DFT results

Crystal & Case & Method & Remark & Result \\
\hline
monoclinic HfO2 & complex of magnesium replacing hafnium and nitrogen replacing oxygen, charge +2, spin 1/2, on the O site with 3 Hf at a mean 2.08 Å, about C1 symmetry, nucleus: Mg with 4 O at 1.93 to 2.02 Å and 1 N at 2.03 Å, part of the defect, 2.03 Å from the atom with the most spin & HSE & - & ²⁵Mg quadrupolar coupling constant CQ 13.8 MHz; ηQ 0.51; ∫(ρ↑ − ρ↓) dV over the atom's Voronoi cell 0.024 electrons; local s-channel spin population (PAW-sphere projection) 0.005 electrons; site-projected net spin of p character (PAW sphere) 0.006 electrons; d-projected spin magnetization within the atom's PAW sphere 0.003 electrons \\
free-standing monolayer h-BN with a ten-atom hole (two fused rings) whose 8 rim atoms each carry one H & in a periodic sheet of 94 atoms & HSE06-D3(BJ) on r2SCAN+rVV10 geometries & - & theoretical gap between the filled and empty levels at Γ 5.62 eV \\
gas-phase reaction between OsO4 and SiH4 yielding the addition product OsO2(SiH3O)(OH) & - & transition-state theory with Eckart tunneling on CCSD(T)//ωB97X-D3(BJ) & not checked against measurements; may be far slower at low pressure; its basis overbinds saddles with such heavy atoms, so the barrier is probably too low & log10 of the high-pressure-limit rate constant (cm³ molecule⁻¹ s⁻¹) at 100 °C -22.8; log10 of the high-pressure-limit rate constant (cm³ molecule⁻¹ s⁻¹) at 200 °C -20.6; log10 of the high-pressure-limit rate constant (cm³ molecule⁻¹ s⁻¹) at 300 °C -19.1; log10 of the high-pressure-limit rate constant (cm³ molecule⁻¹ s⁻¹) at 400 °C -18.0 \\
In-Ga-Zn oxide (amorphous, 5:1:6 metal atomic ratio) & O atom (bonded to 1 In and 3 Zn; 3.96 Å from the defect) at interstitial H (charge +1; as a hydroxyl; nearest metals Zn at 2.3 Å, Zn at 2.5 Å, In at 2.5 Å, In at 2.7 Å and In at 2.9 Å) & r²SCAN & not checked against measurements; a learned potential made the glass; without the cell's charged background, about 0.2 eV higher per unit of positive charge; with the core hole its sign may differ & initial-state chemical shift of the O 1s binding energy from its mean in the defect-free film 0.05 eV; initial-state chemical shift of the O 1s XPS binding energy from the same atom's defect-free value 0.10 eV \\